* Y5In3 [No. 193]: r2SCAN (remark: the magnetic order is undecided) magnetization M 0.04 μ_B/atom
* Mg5ZnO6 [No. 12]: r2SCAN computed bandgap 4.46 eV
* Fe7Ga [No. 139], (100) face: r2SCAN electron work function 4.76 eV
* pyroxene-type iron metagermanate, double counting: following, bands: pbesol, kelvin: 1000, wavelength: 633: PBEsol+DMFT at 1000 K with no U on the anions paramagnetic gap from the DMFT optics calculation 0.5 eV, reflectivity at 633 nm (DMFT) 12 %, optical absorption coefficient α at λ = 633 nm (DMFT) 0.7 per μm, E(α = 5 μm⁻¹) in DMFT (insulator) 3.1 eV, DMFT-calculated solar absorptivity of the insulator at a film thickness of 200 nm 17 %